DFT results

With hybrid DFT (HSE06), we obtain for rhombohedral Zr3Si4C7 (R3m, No. 160) a lowest zone-center optical phonon frequency (negative if imaginary) of -46.38 1/cm.

Calculations on tetragonal WTiSi4 (P4/nmm, No. 129) with hybrid DFT (HSE06) yield an E_form of -0.38 eV per atom.